## thallium calcium uranium telluride (Tl3Ca2UTe6) (C2/m)
r2SCAN+rVV10 results
incompressibility: 32 GPa

## iron vanadium oxide (FeV2O6) (C2/m)
r2SCAN+U results
incompressibility: 55 GPa

## K3GdSi2O7 (P63/mcm)
r²SCAN results
incompressibility: 92 GPa

## BaTl2 intermetallic (P63/mmc)
r²SCAN results
incompressibility: 31 GPa

## Zr4GaC2S (P-6m2)
r²SCAN results
incompressibility: 150 GPa

## Ta6W5Ru intermetallic (Immm)
r²SCAN results
incompressibility: 263 GPa

## SnIrSe (P21/c)
r²SCAN results
incompressibility: 131 GPa

## cristobalite-like GeSe2 (I-42d)
r2SCAN+rVV10 results
incompressibility: 23 GPa

## hafnium aluminum carbide (Hf4AlC2) (Cmcm)
r²SCAN results
incompressibility: 168 GPa

## HfPt4Cu3 (I4/mmm)
r²SCAN results
incompressibility: 210 GPa

## Pt3Cu3Al2 (Pmmm)
r²SCAN results
incompressibility: 199 GPa

## Ca2Rh2Sn intermetallic (C2/c)
r²SCAN results
incompressibility: 75 GPa

## potassium metatitanate (Cmcm)
r²SCAN results
incompressibility: 62 GPa

## ferroelectric rubidium dihydrogen phosphate
r²SCAN results
incompressibility: 27 GPa

## calcium tin telluride (Ca3SnTe4) (Cmmm)
r2SCAN+rVV10 results
incompressibility: 43 GPa

## Ba2HgSn intermetallic (Fm-3m)
r²SCAN results
incompressibility: 28 GPa

## Ni9InSb2 (P4/mmm)
r²SCAN results
incompressibility: 184 GPa

## LaYCu2 (Amm2)
r²SCAN results
incompressibility: 59 GPa

## MgZr2 intermetallic (R-3m)
r²SCAN results
incompressibility: 72 GPa

## Y5RuCu4 (P4/mmm)
r²SCAN results
incompressibility: 81 GPa

## TiAu4Zn5 intermetallic (P4/mmm)
r²SCAN results
incompressibility: 131 GPa

## FeRhPd2Pt2 (Pmc21)
r²SCAN results
incompressibility: 222 GPa

## Zr4Ir2N (Fd-3m)
r²SCAN results
incompressibility: 196 GPa

## Sc2NiCu intermetallic (Fm-3m)
r²SCAN results
incompressibility: 106 GPa